Simulation summary

(101) tetragonal PS<sub>4</sub>Y surface (space group I4<sub>1</sub>/acd) by the study of adsorption in HSE06+D4 (starting from r²SCAN+rVV10's structures) → energy of adsorption of CO from the D4-corrected HSE06 hybrid functional -0.60 eV